Simulation summary

* Sr3ThTl2Pb6 [P-3m1]: r2SCAN+rVV10 net spin moment 0.00 Bohr magnetons per atom